Computed values

Mg6Pd2Ga (Immm) was studied in DFT-r2SCAN, where its ρλ figure of merit along the worst transport axis equals 20.4 ×10⁻¹⁶ Ω m². Within DFT-r2SCAN, Mg3Pt2In (Fd-3m) is found to have a cell volume per atom of 18.9 Å³/atom. Within DFT-r2SCAN, PdPtZn6 (P4/mmm) is found to have a mean Bader atomic volume of palladium of 17.5 Å3, a mean Bader atomic volume of platinum of 20.1 Å3 and a mean Bader atomic volume of zinc of 12.3 Å3. Co5RhS8 (F-43m) was studied in DFT-r2SCAN, where its mean Bader effective charge QB of Co equals 0.79 e, its mean Bader effective charge QB of Rh equals 0.43 e and its mean Bader effective charge QB of S equals -0.54 e. Within DFT-r2SCAN, Sc8RhSn2 (Immm) is found to have a shortest Sc–Rh bond length of 2.57 Å, a shortest Sc–Sn bond length of 3.10 Å and a minimum Sc–Sc interatomic distance of 3.14 Å. BaCePt2As2 (P-3m1) was studied in DFT-r2SCAN, where its shortest Pt–As bond length equals 2.51 Å, its shortest Ce–Pt bond length equals 3.15 Å and its shortest Ba–As bond length equals 3.42 Å. CuZnPtO4 (Imma) was studied in DFT-r2SCAN, where its dE_g/dP equals 6.4 meV/GPa, its computed V(dE_g/dV) equals -1.07 eV, its volume dependence of the magnetic moment, ∂ln m/∂ln V equals 0.06 and its bulk modulus B equals 168 GPa. Within r²SCAN+rVV10, Na3HoI6 (C2) is found to have a cell volume per atom of 37.2 Å³/atom. Within DFT-r2SCAN, Hf4PdZn3 (P4/mmm) is found to have a bulk modulus of 133 GPa. Sc4Cu2AgAl (R-3m) was studied in DFT-r2SCAN, where its formation energy equals -0.30 eV atom⁻¹. Within r²SCAN+rVV10, MnSbTe4 (C2/m) is found to have a m(Mn) of 3.72 μB. Within DFT-r2SCAN, Sr2Ag3In6 (P-62m) is found to have a ρλ figure of merit along the worst transport axis of 43.4 ×10⁻¹⁶ Ω m². HfNbAl4 (F-43m) was studied in DFT-r2SCAN, where its mean Bader atomic volume of hafnium equals 16.3 Å3, its mean Bader atomic volume of niobium equals 19.5 Å3 and its mean Bader atomic volume of aluminum equals 15.7 Å3. K4AcPu3O12 (I4/mmm) was studied in r²SCAN shifted to the HSE06 gap, where its refractive index in the long-wavelength limit equals 2.09, its ε∞ equals 4.37, its refractive index at 589 nm equals 2.23, its long-wavelength Δn equals 0.033, its birefringence value (Δn) at λ = 589 nm equals 0.006 and its photon energy hν at the 1 per micron onset of direct absorption equals 2.61 eV. Mg8In2Sn (C2/m) was studied in DFT-r2SCAN (remark: metallic, and in good metals electrons carry most of the heat), where its Pugh's ratio B/G equals 2.25, its speed of longitudinal sound waves equals 4.44 km s⁻¹, its shear-wave speed cs equals 2.35 km s⁻¹, its average sound speed v_avg equals 2.62 km s⁻¹, its Debye temperature TD equals 276 K and its theoretical minimum κL equals 0.64 W/m-K. Within r²SCAN+rVV10, Tl2CdSnTe4 (I-42m) is found to have a Vzz at the Tl nucleus of -4.20 ×10²¹ V/m², an EFG asymmetry (Tl) of 0.32, a Vzz at the Cd nucleus of -1.92 ×10²¹ V/m², an EFG asymmetry (Cd) of 0.00, a Vzz at the Sn nucleus of 0.33 ×10²¹ V/m² and an EFG asymmetry (Sn) of 0.00.